DFT results

formula; space group; case; theory; remark; result
the gas-phase ligand exchange SnCl2 + SiH2Cl2 → SnHCl + SiHCl3; -; -; transition-state theory with Eckart tunneling on PW6B95-D3(BJ)//ωB97X-D3(BJ); not checked against measurements; "log10 k at 100 °C (high-pressure limit, k in cm³ molecule⁻¹ s⁻¹) -22.9; log10 k at 200 °C (high-pressure limit, k in cm³ molecule⁻¹ s⁻¹) -21.2; log10 k at 300 °C (high-pressure limit, k in cm³ molecule⁻¹ s⁻¹) -20.1; log10 k at 400 °C (high-pressure limit, k in cm³ molecule⁻¹ s⁻¹) -19.3"
Ru (elemental ruthenium); P6_3/mmc, No. 194; beryllium substitutional; PBEsol on r²SCAN geometries; not checked against measurements; dissolution energy of Be, referenced to bulk Be 0.54 eV
O vacancy near the o-HfO2(100)/a-SiO2 interface; -; interface 2 + 0.3 Å into o-HfO2, 2 hafnium + 1 silicon neighbours; r²SCAN; "one site in one model; the defect moves or rebonds away from this site; not converged with the cell's size; the same calculation in HSE06 missed its lab check"; CTL (+2/0) relative to the o-HfO2 VBM 3.00 eV
polar orthorhombic (Pca21) HfO2 with Tb on 12.5% of the cation sites and compensating vacancies on 3.12% of the O sites; -; stress-free, one quasi-random Hf28Tb4O62 cell, uniform polarization reversal with the polar and spacer layers swapping roles; r²SCAN; not checked against measurements; "energy barrier to polarisation reversal, ΔEb 49.6 meV per formula unit; end-point energy difference of the switching path (final minus initial) at fixed dopant arrangement 42.1 meV per formula unit; c-axis spontaneous polarization, half the polarization change on switching 41.3 μC/cm²"